First-principles data

Crystal	Space group	Case	Functional	Remark	Result
the gas-phase dissociative ionization e⁻ + SiMe3(CH2Ph) → SiMe3⁺ + CH2Ph + 2 e⁻	-	-	PBE0-D3(BJ)//ωB97X-D3(BJ)	not checked against measurements	reaction threshold energy from thermochemistry at 0 K 9.51 eV
a-InGaZnO (In:Ga:Zn = 2:1:3)	-	Zn atom (neighbours O at 2.01, 2.01, 2.05 and 2.07 Å; H at 1.69 Å; nearest metal Ga at 2.86 Å; 1.69 Å from the defect) at interstitial H (charge 0; as H on metal; nearest metals Zn at 1.7 Å, Zn at 1.7 Å, Zn at 2.6 Å, Zn at 2.8 Å and Zn at 3.1 Å)	HSE06 on r2SCAN geometries	a learned potential made the glass; this form is never the stable one in HSE06	N<sub>s</sub>↑ − N<sub>s</sub>↓ in the atom's PAW sphere -0.012 electrons; p spin population ρ<sub>p</sub> inside the atom's PAW sphere -0.007 electrons; n<sub>d</sub>↑ − n<sub>d</sub>↓ in the atom's PAW sphere 0.083 electrons
the gas-phase abstraction ZrF4 + H → ZrF3 + HF	-	-	ωB97M-V//ωB97X-D3(BJ)	this method missed its lab check on activation energies	H(TS) − H(separated reactants) at 298 K on the doublet (S = 1/2) surface 90.9 kJ mol⁻¹
HF adsorbed on Cu(100), with half a layer of Cl in fourfold hollows (c(2×2))	-	adsorbed as the whole molecule, 0.99 per square nanometre	r2SCAN+rVV10	-	Q<sub>Bader</sub>(adsorbate), net -0.03 e; work function shift upon adsorption 0.34 eV
amorphous In-Ga oxide (In:Ga = 1:5)	-	O atom (neighbours Ga at 1.98 Å (which has 4 O), Ga at 2.09 Å (4 O), In at 2.14 Å (6 O), In at 2.28 Å (5 O); 2.52 Å from the defect) at an O vacancy holding two H (charge 0; as two H on metals; the missing O was bonded to 1 In and 3 Ga; nearest metals Ga at 2.1 Å, Ga at 2.1 Å, In at 2.3 Å, Ga at 2.8 Å and In at 3.5 Å)	r2SCAN ΔSCF	not checked against measurements; a learned potential made the glass	oxygen 1s core-level binding energy minus its mean value in the film without defects -0.57 eV
cubic BN	F-43m	oxygen incorporated on the nitrogen sublattice (O<sub>N</sub>), charge +1, defect conc. 1E20 cm-3, w/o free-carrier scattering	HSE06 (partly with r2SCAN force constants) + T-matrix and Boltzmann transport	the same calculation in r2SCAN missed its lab check on dopants that give free carriers; the defect's scattering is probably a little low	lattice thermal conductivity (LTC) at T = 200 K 1520 W/(m·K); lattice thermal conductivity (LTC) at T = 400 K 533 W/(m·K); lattice thermal conductivity (LTC) at T = 600 K 386 W/(m·K)
SiH<sub>3</sub>CH<sub>3</sub>* → CH<sub>3</sub>* + SiH<sub>3</sub>* on the Si-terminated ZrSi<sub>2</sub>(021) surface (c < a < b)	-	-	RPBE//rev-vdW-DF2	-	apparent activation energy relative to the gas-phase reactant 1.22 eV
H/Si(100)-(2×1) at one H per dimer atom	-	reaction Si-H* + Si3H8 → Si-SiH2(SiH3)* + SiH4, simulation cell cross-section 1.18 nm²	optB88-vdW//r2SCAN+rVV10	r2SCAN+rVV10 missed its lab check on barriers	E<sub>a</sub> from the adsorbed state 2.30 eV; E<sub>TS</sub> − E(separated reactants) 1.71 eV
substitutional W on an Ga site with added H near the amorphous Al<sub>2</sub>O<sub>3</sub>/amorphous InGaZnO<sub>4</sub> interface	-	in the amorphous InGaZnO<sub>4</sub>, 2.4 Å away from interface 1	DFT-r2SCAN	one site in one model; not checked against measurements	energy required to remove the H atom to a free atom, with the Fermi level at the VBM of amorphous InGaZnO<sub>4</sub> 4.73 eV; binding energy of H relative to a free H atom (positive if bound), Fermi level at midgap of amorphous InGaZnO<sub>4</sub> 3.98 eV; energy required to remove the H atom to a free atom, with the Fermi level at the CBM of amorphous InGaZnO<sub>4</sub> 3.22 eV
4H-SiC	-	carbon–hydrogen complex (C<sub>Si</sub>–H<sub>i</sub>), 4H polytype, charge 0, Cs symmetry, atom: the defect's H, with 1 C as neighbours	DFT-r2SCAN	-	ω<sub>E</sub> (stiffest axis, all other atoms clamped) 2717 cm^-1; middle principal Einstein frequency of the atom with the rest of the lattice held fixed 951 cm^-1; Einstein-oscillator wavenumber ν̃_E for one atom vibrating along its axis of smallest force constant in an otherwise rigid lattice 930 cm^-1
InP(100)-(2×2), ending in P dimers with one H each	-	band of the bend of PH bonded to two In and P (the higher in wavenumber of 2 such; 4 modes per cell), 1.4 nm² cell	rev-vdW-DF2	not checked against measurements	infrared intensity I<sub>⊥</sub> (per cell, field perpendicular to the surface plane) 1.0 km/mol
gas-phase reaction Hf(tBu)(OMe)3 → HfH(OMe)3 + Me2C=CH2	-	-	ωB97M(2)//PBE0-D3(BJ)	not checked against measurements	ΔrH(298 K) 94.0 kJ mol⁻¹
gas-phase reaction BH2N(C(CH3)(NCH(CH3)2))(CH(CH3)2) → CH3CH(CH3)NC(CH3)NC(CH3)CH3 + BH3	-	-	RPBE//PBE0-D3(BJ)	not checked against measurements	heat of reaction, ΔH, at 298 K 202.3 kJ mol⁻¹
ZrCp2Cl2 adsorbed on α-cristobalite SiO2(101) with 4.9 single silanols per nm²	-	adsorbed as the whole molecule, 0.61 per square nanometre	r2SCAN+rVV10	this method missed its lab check	binding energy to the surface (negative if bound) -0.93 eV
H_i in a melt-quenched a-InGaZnO<sub>4</sub> model, dT/dt = -270 K/ps during the quench	-	Δμ = 0 relative to ½H<sub>2</sub>, E<sub>F</sub> = CBM, sample 2 with 168 atoms	HISS	a learned potential made the glass; not checked against measurements; includes a lasting rearrangement of the glass	defect formation energy at the lowest-energy site (q = -1, OH beside two trapped electrons) -0.35 eV
AlH<sub>2</sub>(CH<sub>3</sub>)_ads → AlH(CH<sub>3</sub>)_ads + H_ads on aluminum-terminated theta-phase CuAl<sub>2</sub>(001)	-	-	optB88-vdW//rev-vdW-DF2	this method puts whole depositions too far uphill	reaction energy relative to isolated adsorbed species, without coadsorbate interactions 0.13 eV